First-principles data

Sr2ZrSnO6 (P2_1/c, No. 14)
functional: DFT (r2SCAN)
me*: 0.58 m_0

Zr8CO3 (C2/m, No. 12)
functional: r2SCAN+SOC
DOS near EF (about ±0.4 eV): 0.601 states/eV per atom